Computed values

r²SCAN run on Hf6ZnGa2 (P-62m) finished: NN Hf–Zn separation = 2.69 Å, NN Hf–Ga separation = 2.85 Å
r2SCAN+rVV10 run on monoclinic La4PtPS2 (P2/m, monoclinic) finished: NN La–P separation = 2.96 Å, NN La–Pt separation = 2.97 Å, NN La–S separation = 2.97 Å
r2SCAN+rVV10 run on monoclinic GaHSe (Cm, monoclinic) finished: closest H–H contact distance = 0.74 Å, closest Ga–Ga contact distance = 2.43 Å, NN Ga–Se separation = 2.46 Å
r²SCAN run on monoclinic Sr3La4O9 (Cc, monoclinic) finished: NN La–O separation = 2.33 Å, NN Sr–O separation = 2.47 Å